DFT results

formula	symmetry	functional	remark	net magnetic moment μ [μB/atom]	measured
monoclinic GdCOB	Cm	B3LYP	in its own antiferromagnetic order	0.00	-
full-Heusler MnRu2Ge	-	PBE+D3	in its own antiferromagnetic order	0.00	-
hcp Gd	P63/mmc	rVV10	in its own antiferromagnetic order	0.00	saturation moment per atom = 7.56 μB (hcp, 0 K)
cubic perovskite potassium manganese fluoride	-	revPBE+D3	in its own antiferromagnetic order	0.00	-